Computed values

Ag6 In1 Sn1 (space group P4/mmm), (100) biaxial strain, ε = +2% / LDA (VWN) (remark: doubtful) / electronic DOS in a window of about ±0.2 eV centered on the Fermi energy: 0.270 states/eV per atom